First-principles data

compound & symmetry & case & theory & remark & work function Φ [eV] & measured \\
\hline
Ti4CN & I-4m2 & (100) surface, slab thickness = 8.3 Å & PBEsol & - & 3.6 & - \\
galena (lead(II) sulfide) & - & (110) surface, slab thickness = 10.6 Å & PBEsol & - & 4.4 & PbS (Fm-3m): work function = 4.8 eV \\
NbWMo2 & Cmmm & (010) surface, 9.0 Å film & PBEsol & - & 4.7 & - \\
Pt2Mo-type MoNi2 & Immm & (110) surface, slab thickness = 4.2 Å & PBEsol & - & 4.9 & - \\
Ni3Sn4 & C2/m & (001) surface, slab thickness = 10.2 Å & LDA & - & 4.4 & - \\
ZrSnS2Se2 & - & sheet & vdW-DF-C09 & doubtful & 6.1 & - \\
tetragonal molybdenum disilicide & - & (001) surface, slab thickness = 15.6 Å & LDA & - & 4.6 & MoSi2 (I4/mmm): work function = 4.73 eV \\
Li2PtSb & F-43m & (110) surface, slab thickness = 13.5 Å & r2SCAN & - & 4.1 & - \\